First-principles data

According to TASK on r2SCAN+rVV10 geometries, (001)-oriented polar orthorhombic Hf0.5Zr0.5O2 (space group Pca2_1) between short-circuited (110)-oriented tungsten electrodes (8 cation planes thick, ordered alloy, bcc W strained to fit the film, abrupt single-domain model, polarization counted from cubic fluorite, with 1/2 O removed and 1/2 N added for each outermost cation at its top interface) (remark: not checked against measurements; such voltages were far off in lab checks, mostly with the wrong sign) has a Vbi at D = 0 (top electron barrier minus bottom) of -0.35 V.